DFT results

Q: What does r²SCAN give for a Pd-for-Au substitution (Pd$_{Au}$) (site 1 of 3) in La$_2$Au$_4$Al$_3$Si (P-4m2, No. 115) (1 out of 16)?
A: The lattice parameter along the a axis is 4.427 Å, the lattice constant c is 10.40 Å, the avg. dopant–NN distance (4 neighbors) is 2.570 Å and the atomic volume change ΔΩ/Ω$_0$ is -0.356 %.

Task: estimate the r²SCAN result for an Y-for-La substitution (Y$_{La}$) in La$_3$CSb (Pm-3m, No. 221) (1 out of 24).
Answer: lattice parameter along the a axis 5.174 Å, avg. dopant–NN distance (2 neighbors) 2.440 Å and atomic volume change ΔΩ/Ω$_0$ -0.733 %

Task: estimate the r²SCAN result for an In-for-Pb substitution (In$_{Pb}$) in Rb$_2$PbO$_3$ (Pnma, No. 62) (1 out of 4).
Answer: lattice parameter along the a axis 6.075 Å, b-axis length 10.92 Å, lattice constant c 7.333 Å, avg. dopant–NN distance (5 neighbors) 2.142 Å and atomic volume change ΔΩ/Ω$_0$ -0.488 %

Q: What does r²SCAN give for a substitutional Cr atom (Cr$_{Nb}$) in Nb (1 out of 32)?
A: The lattice parameter along the a axis is 3.292 Å, the avg. dopant–NN distance (8 neighbors) is 2.762 Å and the atomic volume change ΔΩ/Ω$_0$ is -1.204 %.

Task: estimate the r²SCAN result for LaNi2Ag3 (P6/mmm).
Answer: lattice parameter along the a axis 5.393 Å and lattice constant c 4.314 Å

Q: What does HSE06 give for a Hf-for-Ti substitution (Hf$_{Ti}$) (site 1 of 3) in Ti$_5$Pt$_5$Ge$_2$Si$_3$ (Imm2, No. 44) (10% Hf doping)?
A: The lattice parameter along the a axis is 4.173 Å, the b-axis length is 20.86 Å, the lattice constant c is 5.909 Å, the avg. dopant–NN distance (4 neighbors) is 2.609 Å and the atomic volume change ΔΩ/Ω$_0$ is 1.168 %.

Q: What does r²SCAN give for a P-for-O substitution (P$_{O}$) (next to 1 Ir and 1 W) in IrWO$_5$ (Pm, No. 6) (1 out of 20)?
A: The lattice parameter along the a axis is 3.898 Å, the b-axis length is 3.756 Å, the lattice constant c is 6.694 Å, the avg. dopant–NN distance (2 neighbors) is 2.106 Å and the atomic volume change ΔΩ/Ω$_0$ is 3.140 %.

Task: estimate the r²SCAN result for Co$_3$Ga$_2$Al (P4/mmm, No. 123).
Answer: lattice parameter along the a axis 2.839 Å, lattice constant c 8.498 Å, density 8.320 g/cm^3, average nearest-neighbour interatomic distance 2.455 Å and shortest interatomic distance d$_{min}$ 2.453 Å

Q: What does PBEsol give for an As-for-Ge substitution (As$_{Ge}$) in GeSi$_7$ (R-3m, No. 166) (+0.8% biaxial strain in the (0001) plane (cubic {111}), 1 in 4 substituted)?
A: The lattice parameter along the a axis is 4.953 Å, the lattice constant c is 24.84 Å, the avg. dopant–NN distance (6 neighbors) is 2.572 Å and the atomic volume change ΔΩ/Ω$_0$ is 0.159 %.

Task: estimate the r²SCAN result for a vanadium-for-Nb substitution (site 1 of 2) in TiNb$_3$Mo$_4$ (Pmmm, No. 47) (1 out of 12).
Answer: lattice parameter along the a axis 3.196 Å, b-axis length 4.511 Å, lattice constant c 9.034 Å, avg. dopant–NN distance (8 neighbors) 2.733 Å and atomic volume change ΔΩ/Ω$_0$ -0.874 %

Task: estimate the HSE06 result for CaTiF$_6$ (Fm-3m, No. 225).
Answer: lattice parameter along the a axis 8.255 Å, density 2.384 g/cm^3, average nearest-neighbour interatomic distance 1.914 Å and shortest interatomic distance d$_{min}$ 1.864 Å

Q: What does r²SCAN give for BaCu2P2 (I4/mmm)?
A: The lattice parameter along the a axis is 3.986 Å, the lattice constant c is 12.12 Å, the density is 5.630 g/cm^3, the average nearest-neighbour interatomic distance is 2.541 Å and the shortest interatomic distance d$_{min}$ is 2.340 Å.

Q: What does r²SCAN give for I substituting for Te in Be2SeTe (I-42d) (1 in 16)?
A: The lattice parameter along the a axis is 5.420 Å, the lattice constant c is 10.79 Å, the avg. dopant–NN distance (4 neighbors) is 2.605 Å and the atomic volume change ΔΩ/Ω$_0$ is 0.098 %.

Task: estimate the r²SCAN result for Pt$_3$Pd$_2$Zn$_4$ (P-3m1, No. 164).
Answer: lattice parameter along the a axis 4.283 Å and lattice constant c 8.067 Å

Task: estimate the r²SCAN result for B$_5$P$_2$AsSb$_2$ (R3m, No. 160).
Answer: lattice parameter along the a axis 3.454 Å, lattice constant c 42.43 Å, density 4.936 g/cm^3, average nearest-neighbour interatomic distance 2.037 Å and shortest interatomic distance d$_{min}$ 1.928 Å

Task: estimate the r2SCAN+D3(BJ) result for LaSAt (R-3m).
Answer: lattice parameter along the a axis 4.734 Å and lattice constant c 33.84 Å

Task: estimate the HSE06 result for an As-for-Bi substitution (As$_{Bi}$) (site 1 of 2) in monoclinic BaBiO$_3$ (C2/m, No. 12) (25% As doping).
Answer: lattice parameter along the a axis 10.50 Å, b-axis length 5.999 Å, lattice constant c 6.034 Å, avg. dopant–NN distance (6 neighbors) 1.869 Å and atomic volume change ΔΩ/Ω$_0$ -6.122 %

Q: What does r²SCAN give for a Co-for-Ni substitution (Co$_{Ni}$) in Pd$_2$Ni$_2$GeSi (P4mm, No. 99) (1 out of 8)?
A: The lattice parameter along the a axis is 3.560 Å, the lattice constant c is 6.159 Å, the avg. dopant–NN distance (12 neighbors) is 2.568 Å and the atomic volume change ΔΩ/Ω$_0$ is -0.163 %.

Task: estimate the r²SCAN result for a Hf-for-Zr substitution (Hf$_{Zr}$) (next to 3 Mg, 3 Sc and 6 Zr) in Mg$_3$ScZr$_2$ (C2/m, No. 12) (1 out of 12).
Answer: lattice parameter along the a axis 19.97 Å, b-axis length 3.161 Å, lattice constant c 10.13 Å, avg. dopant–NN distance (12 neighbors) 3.165 Å and atomic volume change ΔΩ/Ω$_0$ -0.150 %

Q: What does r²SCAN give for a Te-for-Sb substitution (Te$_{Sb}$) (site 3 of 3) in Al$_8$As$_5$Sb$_3$ (P1, No. 1) (1 out of 6)?
A: The lattice parameter along the a axis is 4.177 Å, the b-axis length is 9.217 Å, the lattice constant c is 10.96 Å, the avg. dopant–NN distance (4 neighbors) is 2.723 Å and the atomic volume change ΔΩ/Ω$_0$ is -0.110 %.

Task: estimate the r²SCAN result for La$_2$Ta$_2$O$_5$Se$_2$ (I4/mmm, No. 139).
Answer: lattice parameter along the a axis 4.083 Å and lattice constant c 23.42 Å

Q: What does r²SCAN give for Ca2Mg3Au2Ga (Cm)?
A: The lattice parameter along the a axis is 10.45 Å, the b-axis length is 4.381 Å and the lattice constant c is 7.929 Å.

Q: What does r²SCAN give for PdAuCuSn$_4$ (P2/m, No. 10) (remark: doubtful: the k-mesh, or the interpolation on it, may be too coarse)?
A: The lattice parameter along the a axis is 7.637 Å and the b-axis length is 4.357 Å.

Q: What does r²SCAN give for C substituting for N in LaNiSiN (P4/nmm) (1 in 8)?
A: The lattice parameter along the a axis is 3.835 Å, the lattice constant c is 8.359 Å, the ⟨d$_{NN}$⟩ at the dopant site is 1.825 Å and the atomic volume change ΔΩ/Ω$_0$ is 0.778 %.